Simulation summary

- In5Gd3O12 (Ia-3d): r2SCAN volume 14.0 Å³ per atom
- HfRb2O3 (Cmcm): r2SCAN bulk modulus 52 GPa
- AgLaO2 (R-3m): Boltzmann equation in r²SCAN share of the lattice thermal conductivity that is tunnelling between modes at 300 K by the Boltzmann equation in r2SCAN 1.37 %, ratio of the best direction's lattice thermal conductivity to the worst's at 300 K by the Boltzmann equation in r2SCAN 1.20, lattice thermal conductivity in its worst direction at 300 K by the Boltzmann equation in r2SCAN 7.70 W/(m K), mean width of the phonons, as a share of their frequency, in r2SCAN at 300 K 2.7 %, mean lattice thermal conductivity in r2SCAN at 300 K 8.21 W/(m K)
- ZnBa3O4 (R-3c): a photodiode's simulation (drift-diffusion, with HSE06's gap and AMSET on r²SCAN's bands) (remark: for evenly absorbed light, since the calculation absorbs none) photodiode bandwidth 0.39 GHz, saturation current density 179.5 A/cm²
- Al3S4 (Fd-3m): linear response in r²SCAN electron-phonon coupling λ 0.41
- NiLiO2 (C2/m): r2SCAN volume 8.3 Å³ per atom
- ordered Mg0.5Hg0.5Se (Pmn21): derived from AMSET without the carriers' screening of phonons (r²SCAN's bands fitted to HSE06's, with spin-orbit coupling), and from the phonons' Boltzmann equation (r²SCAN+rVV10) peak figure of merit with holes at 600 K for the lattice scaled from 300 K 0.621
- ordered Mg0.5Zn0.5Te (I-42d), temperature: 900, bands: hse06, carriers: electrons, doping: 19: AMSET without the carriers' screening of phonons (r²SCAN's bands fitted to HSE06's, with spin-orbit coupling) share of polar phonons in the pure crystal's scattering of electrons at 900 K 93 %, rate at which polar phonons scatter electrons in the pure crystal at 900 K 105.0 per ps, conductivity with 10¹⁹ electrons per cm³ at 900 K by AMSET 97 S/cm, Seebeck coefficient with 10¹⁹ electrons per cm³ at 900 K by AMSET -225 μV/K
- AlCd2AgS4 (Pmn21), temperature: 600, bands: hse06, carriers: holes, doping: 19: derived from AMSET without the carriers' screening of phonons (r²SCAN's bands fitted to HSE06's, with spin-orbit coupling), and from the phonons' Boltzmann equation (r²SCAN+rVV10) peak figure of merit with holes at 600 K for the lattice scaled from 300 K 0.226
- InCu2BSe4 (I-4): r2SCAN volume 20.6 Å³ per atom
- CdBi4Te7 (P-3m1): strained cells' levels (r²SCAN, without spin-orbit coupling) holes' deformation potential 5.1 eV
- V2CeCaO8 (I-4m2): r²SCAN+rVV10 bulk modulus 124 GPa